Simulation summary

[DFT-r2SCAN] TmPt2Sn (P63/mmc, #194): bulk modulus K = 149 GPa